DFT results

compound & symmetry & method & average volume per atom [Å3/atom] \\
\hline
TiCs$_2$Cl$_3$Br$_3$ & R3m, No. 160 & GGA-PBEsol & 31.6 \\